Calculated properties

| Compound | Space group | Theory | Result |
|---|---|---|---|
| TiTa6Nb5 | #71 | r2SCAN | Ta–Nb nearest-neighbor distance 2.82 Å; nearest-neighbour spacing d(Nb–Nb) 2.83 Å; Ti–Ta nearest-neighbor distance 2.86 Å |
| WRuAl | #63 | r2SCAN | Ru–Al nearest-neighbor distance 2.62 Å; nearest-neighbour spacing d(W–W) 2.62 Å |
| C16H15IN2 | #2 | r2SCAN+rVV10 | H–N nearest-neighbor distance 1.02 Å; C–H nearest-neighbor distance 1.08 Å; C–N nearest-neighbor distance 1.35 Å; nearest-neighbour spacing d(C–C) 1.36 Å; H–I nearest-neighbor distance 2.61 Å |
| Cs2RhBr6 | #225 | r2SCAN+rVV10 | Rh–Br nearest-neighbor distance 2.49 Å; Cs–Br nearest-neighbor distance 3.73 Å |
| NbAsO4 | #4 | r2SCAN | As–O nearest-neighbor distance 1.78 Å; Nb–O nearest-neighbor distance 1.82 Å |
| Zr5TaC6 | #12 | r2SCAN | Ta–C nearest-neighbor distance 2.28 Å; Zr–C nearest-neighbor distance 2.33 Å |
| GdPt2Ge2 | #129 | r2SCAN | Pt–Ge nearest-neighbor distance 2.43 Å; Gd–Ge nearest-neighbor distance 3.28 Å |
| ScMg5 | #65 | r2SCAN | nearest-neighbour spacing d(Mg–Mg) 3.05 Å; Sc–Mg nearest-neighbor distance 3.16 Å |
| La4AuAsTe2 | #10 | r2SCAN+rVV10 | La–As nearest-neighbor distance 3.05 Å; La–Au nearest-neighbor distance 3.07 Å; La–Te nearest-neighbor distance 3.23 Å |
| Au3Al | #59 | r2SCAN | Au–Al nearest-neighbor distance 2.78 Å |
| FeUI6 | #12 | r2SCAN+U+rVV10 | Fe–I nearest-neighbor distance 2.86 Å; U–I nearest-neighbor distance 2.99 Å |
| V2Ni8Pt | #12 | r2SCAN | V–Ni nearest-neighbor distance 2.42 Å; nearest-neighbour spacing d(Ni–Ni) 2.47 Å; Ni–Pt nearest-neighbor distance 2.54 Å |
| KTaSiO5 | #15 | r2SCAN | Si–O nearest-neighbor distance 1.64 Å; Ta–O nearest-neighbor distance 1.93 Å; K–O nearest-neighbor distance 2.46 Å |
| BiMnSe2Br | #12 | r2SCAN+rVV10 | Mn–Se nearest-neighbor distance 2.61 Å; Mn–Br nearest-neighbor distance 2.72 Å; Bi–Se nearest-neighbor distance 2.73 Å |
| Sc2SbN | #129 | r2SCAN | Sc–N nearest-neighbor distance 2.06 Å; Sc–Sb nearest-neighbor distance 2.97 Å |
| CaMgSnO4 | #74 | r2SCAN | Sn–O nearest-neighbor distance 2.04 Å; Mg–O nearest-neighbor distance 2.13 Å; Ca–O nearest-neighbor distance 2.19 Å |